crystal  space group  case  theory  remark  result
hafnium diboride (HfB2)  P6/mmm  AlB2-type, uniaxial tension along [10-10], other stress components relaxed  PBEsol  -  true tensile stress (at 1% tensile strain) 5.67 GPa; true tensile stress (at 2.5% tensile strain) 13.5 GPa; true tensile stress (at 5% tensile strain) 24.6 GPa; true tensile stress (at 7.5% tensile strain) 32.3 GPa; true tensile stress (at 10% tensile strain) 36.6 GPa; true tensile stress (at 12.5% tensile strain) 38.0 GPa
a shorted capacitor of polar (Pca21) Hf0.5Zr0.5O2 (001) between RuAl(110) electrodes  -  8 cation planes thick, ordered alloy, CsCl-type RuAl strained to fit the film, abrupt single-domain model, polarization counted from cubic fluorite, with 1 O added for each outermost cation at its top interface, polarized toward the top interface  PBEsol with a finer k-mesh on r²SCAN+rVV10 geometries  the same calculation in HSE06 missed its lab check  electron barrier (interface that the polarization points away from) 1.38 eV; electron barrier (interface that the polarization points toward) 1.32 eV; hole barrier (interface that the polarization points away from) 2.66 eV; hole barrier (interface that the polarization points toward) 2.72 eV
cubic diamond (carbon)  -  Al-vacancy complex (V_C–Al_C), charge -1, spin 1, about D3d symmetry, nucleus: Al with 6 C at 2.02 Å, part of the defect, 2.02 Å from the atom with the most spin  DD-PBE0 on HSE06 geometries  -  quadrupole coupling eQVzz/h of ²⁷Al 0.34 MHz; net spin on the atom (in its Voronoi cell) 0.046 electrons
amorphous In-Zn oxide (In:Zn = 2:1)  -  O atom (of a hydroxyl; neighbours In at 2.27 Å (which has 6 O), In at 2.31 Å (4 O), In at 2.32 Å (6 O); H at 0.983 Å; 0.98 Å from the defect) at interstitial H (charge -1; as a hydroxyl; nearest metals Zn at 2.4 Å, In at 2.6 Å, In at 2.7 Å, Zn at 2.8 Å and In at 2.9 Å)  LAK on r²SCAN geometries  such values missed their lab check; a learned potential made the glass; it may ionize in a larger cell; metals trap two of the electrons, and in HSE06 such forms are almost never as stable as charge +1; includes a lasting rearrangement of the glass  quadrupole coupling C_Q of ¹⁷O -5.27 MHz; field-gradient asymmetry η 0.47
4H-carborundum  -  Ti–Mg defect pair (Ti_Si–Mg_Si), 4H polytype, charge -1, spin 1/2, on the quasi-cubic site of Si and the quasi-cubic site of Si, about C1 symmetry, nucleus: Mg with 4 C at 2.07 to 2.18 Å, part of the defect, 2.18 Å from the atom with the most spin  HSE06  -  quadrupole coupling eQVzz/h of ²⁵Mg 15.8 MHz; field-gradient asymmetry η 0.17; net spin on the atom (in its Voronoi cell) 0.053 electrons; net s spin on the atom (in its PAW sphere) -0.002 electrons; net p spin on the atom (in its PAW sphere) 0.016 electrons; net d spin on the atom (in its PAW sphere) 0.006 electrons
fluorinated m-HfO2(001) with 7.6 bridging F/nm²  -  F atom (bonded to C; one of 2 alike) of intact adsorbed CHF3, surface coverage 0.95 nm⁻²  r²SCAN ΔSCF on r²SCAN+rVV10 geometries  not checked against measurements; one of several forms of this termination; the surface is metastable, as it has a lower form  core-level F 1s binding-energy shift (relative to F bonded to C in gaseous CHF3) -0.26 eV; initial-state part of the F 1s shift (relative to F bonded to C in gaseous CHF3) 0.79 eV; final-state (screening) part of the F 1s shift (relative to F bonded to C in gaseous CHF3) -1.05 eV
solid Zr(C6H6NO)2(OiPr)2 (C6H6NO has SMILES Cc1cccc([O-])n1)  -  molecular crystal, space group P21/c, 8 formula units per primitive cell, hypothetical packing copied from the Ti analogue  rev-vdW-DF2  -  density 1.387 g/cm³; lattice constant along the unique axis 13.399 Å
dissociation of adsorbed HCOOH into adsorbed COOH and H on Ir(111) at an EtCp precoverage of 1.9 nm⁻²  -  surface cell area 1.61 nm²  harmonic transition-state theory on rev-vdW-DF2  this method missed its lab check on clean surfaces' barriers; any barrier to entering the layer is left out  log10 of the reaction probability per collision from the gas (300 °C, if the layer doesn't block it) -3.7
reaction Mo(N(CH3)2)4(g) + 16 H2O(g) → Mo(s) + 8 CO2(g) + 28 H2(g) + 2 N2(g)  -  -  ωB97M(2) with measured sublimation enthalpies  the same calculation in ωB97M-V missed its lab check  reaction enthalpy at 298 K 6.45 eV
GaN (0001) (otherwise H-covered, in-plane strain: +3.0%)  -  reaction NH3(g) + CH3* → NH2* + CH4(g) (exchange with a surface group; the molecule's H atom bonds to the surface group's C atom, and the rest of the molecule stays on the surface) at a surface Ga atom, fractional H surface coverage 0.75, Ga-H at a neighbouring site, slab supercell with 1.11 nm² surface area per side  transition-state theory on rev-vdW-DF2//r²SCAN+rVV10  not checked against measurements  log10 of the rate of crossing the barrier in s⁻¹ (from the gas at 1 Torr, per free site, 700 °C) 3.4; log10 of the rate of crossing the barrier in s⁻¹ (from the gas at 1 Torr, per free site, 900 °C) 3.2; log10 of the rate of crossing the barrier in s⁻¹ (from the gas at 1 Torr, per free site, 1100 °C) 3.1; log10 of the rate constant of crossing the barrier in s⁻¹ (from the adsorbed state, 700 °C) 6.2; log10 of the rate constant of crossing the barrier in s⁻¹ (from the adsorbed state, 900 °C) 7.3; log10 of the rate constant of crossing the barrier in s⁻¹ (from the adsorbed state, 1100 °C) 8.2
ordered Hf0.5Zr0.5O2  Pc  Y on the Zr site, polar orthorhombic phase, Hf and Zr in alternate (001) planes, charge +1, spin 1, about C1 symmetry, nucleus: Zr with 7 O at 2.08 to 2.19 Å, 2.13 Å from the atom with the most spin  DD-PBE0 on HSE06 geometries  a lower, rearranged state exists; the isotropic part lacks core polarization  axial ⁹¹Zr hyperfine coupling b (A∥ = a + 2b) -0.34 MHz
germanium (Ge)  Fd-3m  Pt dopant on the Ge lattice site at the Shockley partial with 30° between its line and Burgers vector, Burgers vector 1/6⟨112⟩, line along ⟨110⟩, glide plane (111), core structure: glide set, with its core atoms paired along the line, one defect per 16.1 Å of line  dielectric-dependent r²SCAN hybrid on r²SCAN geometries  the same calculation in r2SCAN missed its lab check in Si; an electronic state is unsure  binding energy to the dislocation (positive if they attract, Fermi level at mid-gap, charge -1 at the core and 0 in the bulk) 1.00 eV
β-Si3N4(0001) with 6.0 NH2/nm² and 6.0 NH/nm²  -  band of the antisymmetric N-H stretch of weakly hydrogen-bonded NH2 bonded to Si (one mode per cell) at the reacting site after the step N-H* + RuCp2 → N-Ru(C5H5)* + CpH, cell area 1.5 nm²  PBEsol  the product may have lower forms  mean length of the stretching bonds 1.022 Å
one N2 molecule on free-standing monolayer h-BN with a divacancy  -  -  rev-vdW-DF2 on r²SCAN+rVV10 geometries  r2SCAN+rVV10 missed its lab check on the few such cases measured; the molecule can also react with the sheet  adsorption energy (in its physisorption well, negative if bound) -0.112 eV
gaseous ZnMe(NC4H8)  -  name: methyl(pyrrolidino)zinc  binary-encounter-Bethe (BEB) theory on G0W0 levels//ωB97X-D3(BJ)  not checked against measurements  electron energy at the peak of the ionization cross section 78 eV
melt-quenched amorphous InGaZnO4 (quench rate 3 K/ps)  -  O atom (neighbours Ga at 1.88 Å (which has 4 O), Zn at 1.93 Å (4 O), Zn at 2.08 Å (4 O), Zn at 2.11 Å (4 O); 2.5 Å from the defect) at an O vacancy (charge +2; the missing O was bonded to 1 In, 1 Ga and 2 Zn; nearest metals Zn at 2.1 Å, In at 2.2 Å, Zn at 2.3 Å, Ga at 2.6 Å and Ga at 3.6 Å), 1 eV broadening applied, energy calibrant: measured ZnO peak  LAK with a full core hole on r²SCAN geometries  not checked against measurements; a learned potential made the glass; includes a lasting rearrangement of the glass  peak cross-section of the O K-edge absorption (1st of 3 peaks) 1.06 Mb; peak cross-section of the O K-edge absorption (2nd of 3 peaks) 0.96 Mb; peak cross-section of the O K-edge absorption (3rd of 3 peaks) 0.58 Mb
amorphous indium gallium zinc oxide with an atomic ratio of In:Ga:Zn = 2:1:3  -  O atom (bonded to 2 In, 1 Ga and 1 Zn at 1.89 to 2.31 Å), quenched, defect-free, sample ID 4  r²SCAN  such values missed their lab check; a learned potential made the glass  quadrupole coupling C_Q of ¹⁷O 2.21 MHz; field-gradient asymmetry η 0.72
antiparallel bilayer of CdI2-type ZnBr2 on ZrSe2 sliding from AbC AcB to AbC BaC stacking  -  stacking listed bottom to top, anions in uppercase, layers strained to a common in-plane lattice constant  optB86b-vdW  not checked against measurements  lattice constant 3.751 Å; change in the electrostatic potential step (vacuum above minus below) -81.2 mV; switchable 2D polarization (half the magnitude of the change in the vertical dipole per area) 0.360 pC/m
wurtzite AlN  P63mc  P on N's site, net spin 1 μB at charge +1 and 0 μB at charge 0  HISS  such values missed their lab check  relaxation energy (charge +1, from the geometry of charge 0) 0.80 eV; Huang Rhys factor (charge +1, from the geometry of charge 0) 16; effective phonon energy (charge +1, along the +1/0 configuration coordinate) 43 meV; relaxation energy (charge 0, from the geometry of charge +1) 0.97 eV; Huang Rhys factor (charge 0, from the geometry of charge +1) 16; effective phonon energy (charge 0, along the +1/0 configuration coordinate) 56 meV
H_i near the nitrided SiO2/4H-SiC(11-20) interface  -  3.7 Å from interface 1 inside 4H-SiC, 1 C + 1 Si bonds in charge state +1, 3 Si bonds in charge state -1  HISS  one site in one model; the same calculation in HSE06 missed its lab check  effective correlation energy U (charge 0) -1.11 eV
gas-phase reaction of Rh(C2H4)(acac) with HF to give RhH(C2H4)(acac)F  -  acac: acetylacetonate  transition-state theory with Eckart tunneling on PW6B95-D3(BJ)//ωB97X-D3(BJ)  the same calculation in ωB97M-V missed its lab check on rates; may be far slower at low pressure  log10 of the rate constant in cm³ molecule⁻¹ s⁻¹ (100 °C, high-pressure limit) -15.4; log10 of the rate constant in cm³ molecule⁻¹ s⁻¹ (200 °C, high-pressure limit) -15.0; log10 of the rate constant in cm³ molecule⁻¹ s⁻¹ (300 °C, high-pressure limit) -14.6; log10 of the rate constant in cm³ molecule⁻¹ s⁻¹ (400 °C, high-pressure limit) -14.4
conversion of adsorbed CH3CH2OH to adsorbed CH3CH2O plus adsorbed hydrogen on Ru(0001) covered beforehand by 0.6 p-cymene per nm²  -  1.59 nm² cell, cymene: p-cymene  r²SCAN+rVV10//rev-vdW-DF2  the same calculation in rev-vdW-DF2 missed its lab check on clean surfaces' barriers; the clean surface's cell may differ in width  energy of the transition state less that on the clean surface, both relative to the gas -0.11 eV
aqueous [WO(C6H4O2)2(OH)]⁻  -  distorted octahedral, singlet, ligand bound by 4 phenolic O; ligand, in any protonation state: catecholate  B3LYP-D4/C-PCM with no outer waters  -  highest harmonic wavenumber 3774 cm-1
dissociation of adsorbed SiIN(CH3)2 into SiN(CH3)2* and I* on Si-terminated Mo5Si3(110)  -  -  r²SCAN+rVV10//rev-vdW-DF2  not checked against measurements  reaction energy (each species adsorbed separately) -0.91 eV